Simulation summary

According to HSE06 hybrid DFT, iron replacing silicon in β-Si3N4 (charge 0, spin 2, about Cs symmetry, nucleus: N with 2 Si at 1.73 Å and 1 Fe at 1.83 Å, 1.83 Å from the atom with the most spin) (remark: the ground state is unsure) has a ¹⁴N HFC principal value Aii (lowest in magnitude) of 1.04 MHz, a ¹⁴N principal hyperfine coupling constant (middle by magnitude) of 2.63 MHz, a largest-magnitude principal value of the ¹⁴N hyperfine tensor of 7.64 MHz and a core contribution to A_iso(¹⁴N) of -1.19 MHz. At the HSE06 hybrid DFT level, the silicon–vacancy complex (Si_Ga–Vac_Ga) in wurtzite GaN (P6_3mc) (charge +1, spin 3/2, about C1 symmetry, nucleus: N with 3 Ga at 1.92 to 1.94 Å, 3.6 Å from the atom with the most spin, mean of 2 alike) (remark: a state with opposed spins is lower; the ground state is unsure) shows a ¹⁴N HFC principal value Aii (lowest in magnitude) of -1.21 MHz, a ¹⁴N principal hyperfine coupling constant (middle by magnitude) of -1.27 MHz, a largest-magnitude principal value of the ¹⁴N hyperfine tensor of 37.7 MHz and a core contribution to A_iso(¹⁴N) of -13.2 MHz.